Calculated properties

Formula & Space group & Case & Theory & Remark & Result \\
\hline
Al2ZnCu4Sc & P4/mmm & tin incorporated on the aluminum sublattice (SnAl) (8-fold site), 1 in 8 & r2SCAN+rVV10+SOC & - & density of states within about 0.4 eV of the Fermi energy 0.358 states/eV per atom \\
Cu3As2O8 & P-1 & silicon incorporated on the arsenic sublattice (SiAs), 1 in 4 & r2SCAN & not the ground state & a 4.958 Å; unit-cell edge length b 5.449 Å; unit-cell edge length c 6.336 Å; average of the 4 shortest interatomic distances from the doping site 1.640 Å; relative change in mean atomic volume -2.686 % \\
Na2CdSnBr6 & R3 & - & PBE0 & - & calculated widest band gap in the vicinity of the Fermi level 3.678 eV; calculated gap between the highest occupied and lowest unoccupied levels 3.678 eV \\
ZnSn3O4 & Pm & - & rVV10 & - & E_form -1.3 eV per atom \\
MoTi3C4(11-20) surface & R-3m & 6.1 Å film & HSE06 & doubtful: it includes the strain energy of another functional's geometry & surface energy σ 3.5 J/m² \\
AlB7N4P4 & Cm & two-dimensional (2D) nanosheet, 1 layer & r2SCAN+D3(BJ) & doubtful & cleavage energy Ecl 0.5 J/m² \\
Sn2In2Cu(010) surface & C2/c & 11.5 Å film & PBEsol & - & surface energy σ 0.4 J/m² \\
Zn3Hg3SeTe5 & Pm & antimony incorporated on the mercury sublattice (SbHg) (site 2 of 3), 1 in 6 & SevenNet-l3i5 (machine-learned potential) & - & energy of substitution 0.8 eV \\